[AM05] Al2Cu (110) [Pmmm, orthorhombic], 4.3 Å film (remark: doubtful: it includes the strain energy of another functional's geometry): surface formation energy = 1.23 J m⁻²